Calculated properties

[r2SCAN with half a core hole] amorphous In-Ga-Zn oxide (In:Ga:Zn = 1:3:2), O atom (neighbours Ga at 1.85 Å (which has 4 O), Ga at 1.94 Å (4 O), Ga at 1.98 Å (4 O); 2.43 Å from the defect) at an O vacancy (charge +2; the missing O was bonded to 2 In and 1 Ga; nearest metals Ga at 2.0 Å, Ga at 2.4 Å, In at 2.4 Å, In at 3.0 Å and Ga at 3.0 Å), 1 eV broadening, energy scale calibrated to ZnO's measured peak (remark: not checked against measurements; a learned potential made the glass; includes a lasting rearrangement of the glass): O K-edge absorption cross section at the 1st of 2 peaks = 1.39 Mb, oxygen K-edge photoabsorption cross section at peak 2 of 2 = 0.40 Mb
[LAK with a full core hole on r2SCAN geometries] amorphous oxide of In and Ga in the atomic ratio 3:1, O atom (neighbours In at 2.07 Å (which has 6 O), In at 2.15 Å (6 O), In at 2.26 Å (6 O)), defect-free, melt-quenched sample 2, broadened by 1 eV, energy scale aligned to the experimental peak of ZnO (remark: not checked against measurements; a learned potential made the glass): O K-edge absorption cross section at the 1st of 3 peaks = 0.92 Mb, oxygen K-edge photoabsorption cross section at peak 2 of 3 = 0.85 Mb, O K-edge absorption cross section at the 3rd of 3 peaks = 0.40 Mb
[LAK with a full core hole on r2SCAN geometries] amorphous phase of InGaZnO4 (3 K/ps quench), mean spectrum of 32 random O atoms, defects: none, broadening: 1 eV, energy calibration: ZnO peak (expt.) (remark: not checked against measurements; a learned potential made the glass): maximum cross section σ_max of the sole O K-edge absorption peak = 0.96 Mb
[r2SCAN with a full core hole] non-crystalline In–Ga–Zn oxide with [In]:[Ga]:[Zn] = 2:1:2, O atom (neighbours Ga at 1.87 Å (which has 4 O), Ga at 1.97 Å (4 O), Zn at 2.05 Å (6 O), Zn at 2.06 Å (4 O)), defect-free, melt-quenched sample 3, broadened by 1 eV, energy scale aligned to the experimental peak of ZnO (remark: not checked against measurements; a learned potential made the glass): O K-edge absorption cross section at the 1st of 3 peaks = 1.76 Mb, oxygen K-edge photoabsorption cross section at peak 2 of 3 = 1.01 Mb, O K-edge absorption cross section at the 3rd of 3 peaks = 0.41 Mb
[r2SCAN with a full core hole] amorphous In-Ga-Zn oxide (In:Ga:Zn = 1:1:2), O atom (neighbours Ga at 1.88 Å (which has 5 O), Zn at 1.92 Å (4 O), In at 2.10 Å (5 O)), defect-free, quenched sample 1, 1 eV broadening, energy scale calibrated to ZnO's measured peak (remark: not checked against measurements; a learned potential made the glass): O K-edge absorption cross section at the 1st of 4 peaks = 0.93 Mb, oxygen K-edge photoabsorption cross section at peak 2 of 4 = 0.68 Mb, O K-edge absorption cross section at the 3rd of 4 peaks = 0.82 Mb, O K-edge absorption cross section at the 4th of 4 peaks = 0.59 Mb
[LAK with a full core hole on r2SCAN geometries] amorphous In-Ga-Zn oxide (In:Ga:Zn = 1:2:1), O atom (of a hydroxyl; neighbours Zn at 2.03 Å (which has 4 O), In at 2.14 Å (6 O), In at 2.44 Å (6 O); H at 0.973 Å; 0.97 Å from the defect) at interstitial H (charge +1; as a hydroxyl; nearest metals Zn at 2.4 Å, In at 2.6 Å, In at 2.6 Å, Ga at 2.9 Å and Ga at 3.0 Å), 1 eV broadening, energy scale calibrated to ZnO's measured peak (remark: not checked against measurements; a learned potential made the glass): O K-edge absorption cross section at the 1st of 2 peaks = 1.23 Mb, oxygen K-edge photoabsorption cross section at peak 2 of 2 = 0.64 Mb
[r2SCAN with half a core hole] non-crystalline In–Ga–Zn oxide with [In]:[Ga]:[Zn] = 5:1:3, mean spectrum of 8 random O atoms, defect-free, melt-quenched sample 2, broadened by 1 eV, energy scale aligned to the experimental peak of ZnO (remark: not checked against measurements; a learned potential made the glass): maximum cross section σ_max of the sole O K-edge absorption peak = 1.03 Mb
[r2SCAN with a full core hole] amorphous oxide of In and Zn in the atomic ratio 1:3, O atom (neighbours Zn at 1.91 Å (which has 3 O), Zn at 2.01 Å (4 O), Zn at 2.08 Å (4 O), Zn at 2.11 Å (4 O), Zn at 2.47 Å (5 O)), defect-free, melt-quenched sample 3, broadened by 1 eV, energy scale aligned to the experimental peak of ZnO (remark: not checked against measurements; a learned potential made the glass): O K-edge absorption cross section at the 1st of 3 peaks = 1.16 Mb, oxygen K-edge photoabsorption cross section at peak 2 of 3 = 0.50 Mb, O K-edge absorption cross section at the 3rd of 3 peaks = 0.42 Mb
[LAK with a full core hole on r2SCAN geometries] non-crystalline In–Ga–Zn oxide with [In]:[Ga]:[Zn] = 1:3:6, O atom (neighbours Ga at 1.84 Å (which has 4 O), Zn at 2.11 Å (4 O), Zn at 2.17 Å (4 O), In at 2.19 Å (5 O)), defect-free, melt-quenched sample 1, broadened by 1 eV, energy scale aligned to the experimental peak of ZnO (remark: not checked against measurements; a learned potential made the glass): O K-edge absorption cross section at the 1st of 2 peaks = 0.97 Mb, oxygen K-edge photoabsorption cross section at peak 2 of 2 = 0.86 Mb
[LAK with a full core hole on r2SCAN geometries] amorphous oxide of In and Ga in the atomic ratio 1:1, O atom (neighbours In at 2.09 Å (which has 5 O), In at 2.09 Å (5 O), In at 2.15 Å (6 O); 2.42 Å from the defect) at an O vacancy (charge +2; the missing O was bonded to 3 In and 1 Ga; nearest metals Ga at 2.0 Å, In at 2.3 Å, In at 2.5 Å, In at 2.7 Å and In at 3.3 Å), broadening = 1 eV, energy calibrated to expt. ZnO peak (remark: not checked against measurements; a learned potential made the glass): O K-edge absorption cross section at the 1st of 3 peaks = 0.84 Mb, oxygen K-edge photoabsorption cross section at peak 2 of 3 = 0.81 Mb, O K-edge absorption cross section at the 3rd of 3 peaks = 0.77 Mb
[r2SCAN with half a core hole] amorphous oxide of In and Zn in the atomic ratio 1:1, O atom (neighbours In at 2.09 Å (which has 5 O), In at 2.19 Å (6 O), In at 2.28 Å (6 O), In at 2.34 Å (5 O); 2.37 Å from the defect) at an O vacancy (charge +2; the missing O was bonded to 3 In and 1 Zn; nearest metals Zn at 2.1 Å, In at 2.2 Å, In at 2.5 Å, In at 2.7 Å and Zn at 3.4 Å), broadening = 1 eV, energy calibrated to expt. ZnO peak (remark: not checked against measurements; a learned potential made the glass): O K-edge absorption cross section at the 1st of 3 peaks = 1.22 Mb, oxygen K-edge photoabsorption cross section at peak 2 of 3 = 0.86 Mb, O K-edge absorption cross section at the 3rd of 3 peaks = 0.46 Mb
[r2SCAN with half a core hole] non-crystalline In–Ga–Zn oxide with [In]:[Ga]:[Zn] = 4:2:3, O atom (neighbours Ga at 1.89 Å (which has 5 O), Zn at 2.08 Å (5 O), In at 2.10 Å (6 O), In at 2.26 Å (6 O)), defect-free, melt-quenched sample 4, broadened by 1 eV, energy scale aligned to the experimental peak of ZnO (remark: not checked against measurements; a learned potential made the glass): O K-edge absorption cross section at the 1st of 6 peaks = 1.13 Mb, oxygen K-edge photoabsorption cross section at peak 2 of 6 = 0.68 Mb, O K-edge absorption cross section at the 3rd of 6 peaks = 0.79 Mb, O K-edge absorption cross section at the 4th of 6 peaks = 0.83 Mb, O K-edge absorption cross section at the 5th of 6 peaks = 0.74 Mb, O K-edge absorption cross section at the 6th of 6 peaks = 0.47 Mb
[LAK with a full core hole on r2SCAN geometries] non-crystalline In–Ga–Zn oxide with [In]:[Ga]:[Zn] = 5:1:6, O atom (neighbours Zn at 1.90 Å (which has 4 O), Zn at 1.96 Å (4 O), Zn at 1.98 Å (5 O), Zn at 2.03 Å (4 O)), defect-free, melt-quenched sample 2, broadened by 1 eV, energy scale aligned to the experimental peak of ZnO (remark: not checked against measurements; a learned potential made the glass): O K-edge absorption cross section at the 1st of 2 peaks = 1.11 Mb, oxygen K-edge photoabsorption cross section at peak 2 of 2 = 0.55 Mb